{"formula": "rhombohedral BCo2FO3", "sg": "R-3c, #167", "xc": "B3LYP", "remark": "not the ground state", "elastic stiffness constant C44 [GPa]": 5.75, "largest single-site spin moment (m_max) [μB]": 2.609, "νH": 0.403}
{"formula": "trigonal HfS6Se2Sn3", "sg": "P3m1, #156", "xc": "PET-OMAD-S+D3(BJ) (machine-learned potential)", "elastic stiffness constant C44 [GPa]": 15.27, "νH": 0.252}
{"formula": "tetragonal Fe2HfIn", "sg": "P4/mmm, #123", "xc": "MACE-MPA-0 (machine-learned potential)", "elastic stiffness constant C44 [GPa]": 77.73, "νH": 0.267, "isotropic aggregate VP [km/s]": 4.498, "transverse sound velocity vt of the polycrystalline aggregate [km/s]": 2.534, "elastic Debye temperature θD [K]": 336.3}
{"formula": "tetragonal As2CuGa3Se2", "sg": "P-4m2, #115", "xc": "MACE-MPA-0 (machine-learned potential)", "elastic stiffness constant C44 [GPa]": 38.58, "νH": 0.294, "isotropic aggregate VP [km/s]": 4.349, "transverse sound velocity vt of the polycrystalline aggregate [km/s]": 2.348, "elastic Debye temperature θD [K]": 273.4}
{"formula": "rhombohedral BaCoFeO8P2", "sg": "R3, #146", "xc": "CHGNet 0.3.0 (machine-learned potential)", "elastic stiffness constant C44 [GPa]": 18.56, "νH": 0.316, "isotropic aggregate VP [km/s]": 4.310, "transverse sound velocity vt of the polycrystalline aggregate [km/s]": 2.237, "elastic Debye temperature θD [K]": 318.5}
{"formula": "rhombohedral Sc2Te3", "sg": "R-3c, #167", "xc": "MACE-MPA-0 (machine-learned potential)", "elastic stiffness constant C44 [GPa]": 26.09, "νH": 0.298, "isotropic aggregate VP [km/s]": 3.774, "transverse sound velocity vt of the polycrystalline aggregate [km/s]": 2.025, "elastic Debye temperature θD [K]": 215.4}
{"formula": "tetragonal Ag6AlMg", "sg": "P4/mmm, #123", "xc": "SevenNet-l3i5 (machine-learned potential)", "elastic stiffness constant C44 [GPa]": 22.00, "νH": 0.406, "isotropic aggregate VP [km/s]": 3.678, "transverse sound velocity vt of the polycrystalline aggregate [km/s]": 1.460, "elastic Debye temperature θD [K]": 188.9}
{"formula": "hexagonal CuGa2Ti6", "sg": "P-62m, #189", "xc": "MACE-MPA-0 (machine-learned potential)", "elastic stiffness constant C44 [GPa]": 58.47, "νH": 0.338, "isotropic aggregate VP [km/s]": 5.434, "transverse sound velocity vt of the polycrystalline aggregate [km/s]": 2.689, "elastic Debye temperature θD [K]": 355.4}
{"formula": "trigonal Cs2La2Se3Te", "sg": "P3m1, #156", "xc": "SevenNet-l3i5 (machine-learned potential)", "elastic stiffness constant C44 [GPa]": 12.20, "νH": 0.290, "isotropic aggregate VP [km/s]": 2.973, "transverse sound velocity vt of the polycrystalline aggregate [km/s]": 1.618, "elastic Debye temperature θD [K]": 158.8}
{"formula": "tetragonal AlCo2Hf2InIr2", "sg": "P-4m2, #115", "xc": "PET-OMat-S (machine-learned potential)", "elastic stiffness constant C44 [GPa]": 96.00, "νH": 0.339, "isotropic aggregate VP [km/s]": 4.465, "transverse sound velocity vt of the polycrystalline aggregate [km/s]": 2.205, "elastic Debye temperature θD [K]": 294.3}
{"formula": "rhombohedral ordered Cd0.25Zn0.75O", "sg": "R-3m, #166", "xc": "SevenNet-0+D3(BJ) (machine-learned potential)", "elastic stiffness constant C44 [GPa]": 43.59, "νH": 0.382, "isotropic aggregate VP [km/s]": 5.737, "transverse sound velocity vt of the polycrystalline aggregate [km/s]": 2.510, "elastic Debye temperature θD [K]": 382.2}
{"formula": "trigonal As4Ba3Cu2Mg2", "sg": "P-3m1, #164", "case": "on the lattice of Ba3Mg2Cu2Sb4", "xc": "SevenNet-l3i5+D3(BJ) (machine-learned potential)", "elastic stiffness constant C44 [GPa]": 16.04, "νH": 0.160}